{"compound": "niobium disilicide (NbSi2)", "space_group": "P6222", "system": "interstitial O atom, at 1 bar O2, assuming no compound formation", "method": "r²SCAN+rVV10 on rescaled r²SCAN geometries", "remark": "not checked against measurements", "log₁₀ solubility of O (O/host atomic ratio) at 800 °C": -2.5}
{"compound": "tantalum diboride (TaB2)", "space_group": "P6/mmm", "system": "interstitial O atom, at 1 bar O2, assuming no compound formation", "method": "r²SCAN", "remark": "not checked against measurements; the real crystal is probably full of vacancies, unlike this ideal one", "log₁₀ solubility of O (O/host atomic ratio) at 100 °C": -25.7, "log₁₀ solubility of O (O/host atomic ratio) at 400 °C": -16.4, "log₁₀ solubility of O (O/host atomic ratio) at 800 °C": -12.0}
{"compound": "V2N", "space_group": "P-31m", "system": "interstitial O, under 1 bar of O2, if no compound forms", "method": "RPBE on rescaled r²SCAN geometries", "remark": "not checked against measurements; beyond the dilute limit, so only a formal value", "log₁₀ solubility of O (O/host atomic ratio) at 100 °C": 16.8, "log₁₀ solubility of O (O/host atomic ratio) at 400 °C": 7.2, "log₁₀ solubility of O (O/host atomic ratio) at 800 °C": 2.8}